DFT results

harmonic transition-state theory on optB88-vdW//rev-vdW-DF2 gives C2* decomposition to 2 C* over CoAl(110) with mixed Al–Co termination (remark: the same calculation in rev-vdW-DF2 missed its lab check on barriers; the saddle has no imaginary mode on a rigid slab; the surface itself rearranges) a log10 of the backward rate constant in s⁻¹ (300 °C, per site at unit coverages) of 1.7.
harmonic transition-state theory on rev-vdW-DF2 gives the reaction Mo(C6H6)(CO)* → Mo(C6H6)* + CO* on Mo(110) precovered with 8.0 O per nm² (1.12 nm² cell) (remark: this method missed its lab check on clean surfaces' barriers; the barrier may be too high, as the path starts above the reactants' lowest state; the layer rearranges into a higher form than its reference, and a lower one may exist) a log10 of the backward rate constant in s⁻¹ (300 °C, per site at unit coverages) of 6.9.
harmonic transition-state theory on r2SCAN+rVV10//rev-vdW-DF2 gives the reaction Ti(cyclo[CCHCHCHCH])Cl3* → TiCl3* + cyclo[CCHCHCHCH]* on Al-terminated γ-TiAl(110) (remark: the same calculation in rev-vdW-DF2 missed its lab check on barriers; the energy of spin polarization is rev-vdW-DF2's; the slab's lower magnetic state isn't used) a log10 of the backward rate constant in s⁻¹ (300 °C, per site at unit coverages) of 11.3.
harmonic transition-state theory on RPBE//rev-vdW-DF2 gives the reaction Ru(tmm)(CO)3* + O* → Ru(CH2C(CH)CH2)(CO)3* + OH* on Ru(0001) (tmm: trimethylenemethane) (remark: a ligand is bound by another atom than usual) a log10 of the backward rate constant in s⁻¹ (300 °C, per site at unit coverages) of -0.3.
harmonic transition-state theory on RPBE//rev-vdW-DF2 predicts that WOF$_{3}$(ads) → WF$_{3}$(ads) + O(ads) on Si-terminated tetragonal WSi$_{2}$(112) (remark: the surface itself rearranges; a much lower path may exist) has a log10 of the backward rate constant in s⁻¹ (300 °C, per site at unit coverages) of 6.9.
harmonic transition-state theory on RPBE//rev-vdW-DF2 predicts that the reaction HI* + O* → OH* + I* on Si-terminated hexagonal MoSi2(10-11) (remark: the surface itself rearranges) has a log10 of the backward rate constant in s⁻¹ (300 °C, per site at unit coverages) of 3.7.
harmonic transition-state theory on RPBE//rev-vdW-DF2 predicts that the reaction SiH4* → SiH3* + H* on Si-terminated ZrSi2(021) (axes c < a < b) (remark: DFT didn't follow the whole path) has a log10 of the backward rate constant in s⁻¹ (300 °C, per site at unit coverages) of -0.2 and a log10 of the reaction probability per collision from the gas (300 °C) of -6.7.
harmonic transition-state theory on RPBE//rev-vdW-DF2 gives the reaction Ti(NH3)F* → TiF* + NH3* on N/Ti-terminated TiN(100) (remark: a lower minimum than the products' lies just after the saddle) a log10 of the backward rate constant in s⁻¹ (300 °C, per site at unit coverages) of 11.3.
harmonic transition-state theory on rev-vdW-DF2 predicts that Ta(NH$_{2}$)Br$_{4}$* → Ta(NH)Br$_{4}$* + H* on the N-terminated ε-TaN(10-11) surface (remark: this method missed its lab check on barriers; only an estimate, as no saddle converged; a reactant or product has no intact minimum) has a log10 of the backward rate constant in s⁻¹ (300 °C, per site at unit coverages) of -4.6.
harmonic transition-state theory on rev-vdW-DF2 predicts that cleavage of hydrogen from surface-bound CF$_{3}$CHCHC(CF$_{3}$)O, with CF$_{3}$CCHC(CF$_{3}$)O and H both staying adsorbed, on θ-CuAl$_{2}$(001) terminated by aluminum (remark: this method missed its lab check on barriers; the surface itself rearranges) has a log10 of the backward rate constant in s⁻¹ (300 °C, per site at unit coverages) of 6.8.
harmonic transition-state theory on rev-vdW-DF2 gives the reaction SiIN(C(CH3)(NCH3))(CH3)* → Me-amd* + SiI* on Co/Si-terminated CoSi(100) (Me-amd: N,N'-dimethylacetamidinate) (remark: this method missed its lab check on barriers; close to its periodic image, so may depend on the cell's size) a log10 of the backward rate constant in s⁻¹ (300 °C, per site at unit coverages) of 7.0.
harmonic transition-state theory on rev-vdW-DF2 predicts that the reaction Al(CH3)3Cl* + TaCl4* → Al(CH3)2Cl* + Ta(CH3)Cl4* on Al-terminated Al3Ta(110) (remark: this method missed its lab check on barriers) has a log10 of the backward rate constant in s⁻¹ (300 °C, per site at unit coverages) of 3.0.
harmonic transition-state theory on RPBE//rev-vdW-DF2 gives the reaction Rh(MeCp)(chd)* → Rh(MeCp)* + chd* on Rh(111) (chd: 1,3-cyclohexadiene) (remark: the saddle is mainly another motion than the bond's breaking) a log10 of the backward rate constant in s⁻¹ (300 °C, per site at unit coverages) of -10.4 and a log10 of the reaction probability per collision from the gas (300 °C) of -18.3.
harmonic transition-state theory on rev-vdW-DF2 gives the surface reaction TaI$_{2}$* + H* → TaI* + HI* on the Si-terminated TaSi$_{2}$(10-12) surface (remark: this method missed its lab check on barriers) a log10 of the backward rate constant in s⁻¹ (300 °C, per site at unit coverages) of 12.0.
harmonic transition-state theory on RPBE//rev-vdW-DF2 gives the reaction Al(CH3)2Br* → Al(CH3)2* + Br* on Al-terminated Al3Ti(110) (remark: only an estimate, as no saddle converged) a log10 of the backward rate constant in s⁻¹ (300 °C, per site at unit coverages) of 11.3 and a log10 of the reaction probability per collision from the gas (300 °C) of -2.3.
harmonic transition-state theory on rev-vdW-DF2 predicts that the reaction PH* → H* + P* on Mo/N-terminated β-Mo2N(001) (remark: this method missed its lab check on barriers; the saddle is mainly another motion than the bond's breaking) has a log10 of the backward rate constant in s⁻¹ (300 °C, per site at unit coverages) of 5.2.
harmonic transition-state theory on RPBE//rev-vdW-DF2 predicts that the reaction Nb(cyclo[CCHCHCHCH])(Cp)* → Nb(Cp)* + cyclo[CCHCHCHCH]* on Si-terminated NbSi2(10-12) (remark: the surface itself rearranges; the barrier may be far too high, as the path may not begin at the reactant's lowest pose) has a log10 of the backward rate constant in s⁻¹ (300 °C, per site at unit coverages) of 1.0.
harmonic transition-state theory on r2SCAN+rVV10//rev-vdW-DF2 predicts that Ni(CH$_{3}$CH(CH$_{3}$)NCHCHNC(CH$_{3}$)CH$_{3}$)* dissociating to Ni* + CH$_{3}$CH(CH$_{3}$)NCHCHNC(CH$_{3}$)CH$_{3}$* on NiSi(111) terminated by both Ni and Si (remark: the same calculation in rev-vdW-DF2 missed its lab check on barriers; the surface itself rearranges; the saddle has no imaginary mode on a rigid slab; the barrier may be far too high, as the path may not begin at the reactant's lowest pose) has a log10 of the backward rate constant in s⁻¹ (300 °C, per site at unit coverages) of 1.5.
harmonic transition-state theory on RPBE//rev-vdW-DF2 gives the reaction HCN* → CN* + H* on Si/Ti-terminated C54-TiSi2(131) (axes a < b < c) a log10 of the backward rate constant in s⁻¹ (300 °C, per site at unit coverages) of 9.6 and a log10 of the reaction probability per collision from the gas (300 °C) of 0.0.
harmonic transition-state theory on r2SCAN+rVV10//rev-vdW-DF2 predicts that the reaction SiH3SiHSiH3* → SiH3SiH* + SiH3* on Si-terminated IrSi(011) (axes b < a < c) (remark: the same calculation in rev-vdW-DF2 missed its lab check on barriers) has a log10 of the backward rate constant in s⁻¹ (300 °C, per site at unit coverages) of 1.9.
harmonic transition-state theory on RPBE//rev-vdW-DF2 gives the surface reaction Al(acac)Cl2(ads) → AlCl2(ads) + acac(ads) on IrAl(110) with Al/Ir termination (acac: acetylacetonate) a log10 of the backward rate constant in s⁻¹ (300 °C, per site at unit coverages) of 10.7 and a log10 of the reaction probability per collision from the gas (300 °C) of -14.4.
harmonic transition-state theory on RPBE//rev-vdW-DF2 predicts that the reaction NiCl2* + Si* → NiCl* + SiCl* on Ni-terminated δ-Ni2Si(100) (axes b < a < c) (remark: the saddle is only one stage's, and another may be higher; DFT didn't follow the whole path) has a log10 of the backward rate constant in s⁻¹ (300 °C, per site at unit coverages) of 8.2.
harmonic transition-state theory on RPBE//rev-vdW-DF2 predicts that the reaction OSiO* → SiO* + O* on Ru/Si-terminated CsCl-type RuSi(110) (remark: a pose that displaces a surface atom is lower) has a log10 of the backward rate constant in s⁻¹ (300 °C, per site at unit coverages) of 7.7.
harmonic transition-state theory on RPBE//rev-vdW-DF2 gives SiH$_{2}$F$_{2}$* → SiH$_{2}$F* + F* on Ir(211) (remark: a pose with a barely broken bond is lower; it probably has a faster way to split) a log10 of the backward rate constant in s⁻¹ (300 °C, per site at unit coverages) of 6.0.
harmonic transition-state theory on rev-vdW-DF2 gives the reaction Al(CH3)2F* → Al(CH3)F* + CH3* on W(110) (remark: this method missed its lab check on barriers; no saddle, as the path falls straight to the products) a log10 of the backward rate constant in s⁻¹ (300 °C, per site at unit coverages) of 8.8 and a log10 of the reaction probability per collision from the gas (300 °C) of 0.0.
harmonic transition-state theory on optB88-vdW//rev-vdW-DF2 predicts that the reaction SiH3Cl* → SiH3* + Cl* on Si-terminated NiSi2(111) precovered with 3.3 (EtCp) per nm² (1.54 nm² cell) (remark: the same calculation in rev-vdW-DF2 missed its lab check on clean surfaces' barriers; the layer rearranges into a lower form than its reference; the layer has a lower arrangement that the search missed; the barrier may be too high, as the path starts above the reactants' lowest state; the surface itself rearranges; the search may have missed a lower arrangement of the layer) has a log10 of the backward rate constant in s⁻¹ (300 °C, per site at unit coverages) of 0.0.
harmonic transition-state theory on optB88-vdW//rev-vdW-DF2 predicts that the reaction H2O* + O* → 2 OH* on Ni(111) (remark: the same calculation in rev-vdW-DF2 missed its lab check on barriers) has a log10 of the backward rate constant in s⁻¹ (300 °C, per site at unit coverages) of 8.4.
harmonic transition-state theory on r2SCAN+rVV10//rev-vdW-DF2 gives the reaction Rh(Me-amd)(CO)2* → Rh(CO)2* + Me-amd* on Si-terminated MnP-type RhSi(011) (axes b < a < c) (Me-amd: N,N'-dimethylacetamidinate) (remark: the same calculation in rev-vdW-DF2 missed its lab check on barriers; a lower minimum than the products' lies just after the saddle; no saddle, as the path falls straight to the products) a log10 of the backward rate constant in s⁻¹ (300 °C, per site at unit coverages) of 5.9.